First-principles data

Calculations on a Ga atom (neighbours O at 1.81, 1.85, 1.86 and 1.87 Å; nearest metal In at 3.11 Å) in amorphous 10:1:1 indium-gallium-zinc oxide (pristine, quenched model 5) with LAK ΔSCF on r2SCAN geometries (remark: not checked against measurements; a learned potential made the glass) yield a Ga 2p BE shift vs. mean Ga BE of the defect-free film of 0.08 eV. With ωB97M-V//ωB97X-D3(BJ), we obtain for the gas-phase reaction Mo(MeCp)(CO)(NO) + Si(OH)(CH3)(OSiH3)2 → MoH(OSi(CH3)(OSiH3)2)(MeCp)(CO)(NO) (second reactant: a molecular model of a silanol beside a methyl; surface modeled: a low-k organosilicate) (remark: not checked against measurements; the path may end in a higher isomer of the product) a molar reaction enthalpy Δ$_r$H at T = 298 K of -129.1 kJ mol⁻¹, a reaction Gibbs free energy (T = 100 °C, p = 1 bar) of -45.1 kJ mol⁻¹, a reaction Gibbs free energy (T = 200 °C, p = 1 bar) of -21.7 kJ mol⁻¹, a reaction Gibbs free energy (T = 300 °C, p = 1 bar) of 1.6 kJ mol⁻¹ and a reaction Gibbs free energy (T = 400 °C, p = 1 bar) of 24.9 kJ mol⁻¹.